Simulation summary

We ran r2SCAN ΔSCF on r2SCAN+rVV10 geometries on a surface Hf atom (bonded to 6 O, and to C of the adsorbate; 0.9 Å below the adsorbate-free surface's top heavy atom) beside intact adsorbed AlMe2(OiPr) on clean (-111) face of HfO<sub>2</sub> in the monoclinic phase (adsorption density 0.76 nm⁻²) (remark: its lab check passed, but had no case like this; less sure for a transition metal in a compound) and found that its Hf 4f7/2 chemical shift referenced to the substrate's own Hf 4f7/2 line is 0.19 eV, its Hf 4f7/2 initial-state shift vs. the substrate line is 0.14 eV and its Hf 4f7/2 final-state shift vs. the substrate line is 0.05 eV.